Simulation summary

Ir2FeGa [Fm-3m] by r²SCAN => Ir-projected spin moment magnitude from a calculation with spin-orbit coupling 0.56 Bohr magnetons, Fe-projected spin moment magnitude from a calculation with spin-orbit coupling 3.38 Bohr magnetons, spin contribution to the total magnetic moment with SOC 4.49 μB per formula unit
trigonal Sr$_{2}$BaO$_{3}$ [P$\bar{3}$m1] by r²SCAN => modulus of rigidity 50.1 GPa, Young's modulus of elasticity 126 GPa, Poisson's ratio 0.26, mass density 5.40 g/cm^3, incompressibility K 86.4 GPa, universal elastic anisotropy index 0.04
Y3AlO6 [R-3] by r²SCAN => single-crystal elastic constant C15 15.3 GPa
tetragonal GaInN$_{2}$ [I$\bar{4}$2d] by r²SCAN => average Bader volume of In 14.9 Å^3, average Bader volume of Ga 9.6 Å^3, average Bader volume of N 14.4 Å^3
tetragonal NH$_{6}$PO$_{4}$ [I$\bar{4}$2d] by r²SCAN => number of electrons in occupied 2p states per N atom 4.2, barycentre of the filled part of the N 2p band referenced to the valence band edge E$_{v}$ -6.47 eV, number of electrons in occupied 1s states per H atom 0.4, barycentre of the filled part of the H 1s band referenced to the valence band edge E$_{v}$ -6.71 eV, number of electrons in occupied 3p states per P atom 1.1, barycentre of the filled part of the P 3p band referenced to the valence band edge E$_{v}$ -4.73 eV
monoclinic Ni$_{2}$Fe [C2/m] by r²SCAN => E$_{form}$ -0.06 eV/atom
monoclinic SnThLi$_{2}$Se$_{4}$ [P2/m] by r2SCAN+rVV10 => m$_{e}$* 0.82 m_0
tetragonal AuNiLa$_{2}$C [P4/mmm] by r²SCAN => principal EFG component V$_{zz}$ at the La site -27.5 ×10²¹ V/m², quadrupole asymmetry parameter for lanthanum 0.22, magnitude of e²qQ/h at the La site 137 MHz, highest zero-field quadrupole resonance frequency of the La nuclei 29.2 MHz, principal EFG component V$_{zz}$ at the Ni site -5.48 ×10²¹ V/m², quadrupole asymmetry parameter for nickel 0.00